Calculated properties

With r²SCAN ΔSCF on r²SCAN+rVV10 geometries, we obtain for a surface Co atom (bonded to 9 Co, and to Cl of the adsorbate; 0.1 Å above the adsorbate-free surface's top heavy atom; one of 4 alike) beside reacted WOCl4 (split into Cl3OW (on Co) and Cl (on Co)) on bare (0001)-oriented cobalt surface (surface coverage 1.19 nm⁻²) (remark: its lab check passed, but had no case like this; other products may be lower; about the mean of a spin-split line) a Co 2p3/2 binding energy shift relative to the substrate peak of -0.13 eV, a Co 2p3/2 CLS in the initial-state approximation, relative to the substrate peak of -0.16 eV and a final-state contribution to the Co 2p3/2 core-level shift relative to the substrate peak of 0.03 eV.

Calculations on a Co atom (bonded to 4 C and Co, and to Si of the surface) of intact adsorbed Co2(CO)8 on CoSi2(111) without adsorbates, its outer trilayer consisting of one Co plane between two Si planes (surface coverage 0.91 nm⁻²) with RPBE ΔSCF on r²SCAN+rVV10 geometries (remark: its lab check passed, but had no case like this; at best metastable, as a reacted form is lower; less sure for a transition metal in a compound) yield a Co 2p3/2 binding energy shift relative to the substrate peak of 1.74 eV.